| Compound | Symmetry | Method | Remark | Energy of mixing ΔE_mix (reference states: LaN and YN, both in space group Fm-3m) [meV per atom] |
|---|---|---|---|---|
| cubic La3YN4 | Pm-3m | PET-OMat-S (machine-learned potential) | doubtful: the cell and its end members may not have kept one structure | 56.23 |